First-principles data

Mg2PtAg3O6 [C2/m] was studied in DFT-PBEsol (remark: without LO-TO splitting), where its top optical phonon equals 632 cm⁻¹.
NbMo₂ [I4/mmm] was studied in optPBE-vdW (remark: without LO-TO splitting), where its top optical phonon equals 253 cm⁻¹.
Within DFT-PBEsol, BaAu₂SnS₄ [I222] (remark: without LO-TO splitting) is found to have a top optical phonon of 333 cm⁻¹.
Within DFT-PBEsol, RuRhTe₄ [P2₁/c] (remark: without LO-TO splitting) is found to have a top optical phonon of 226 cm⁻¹.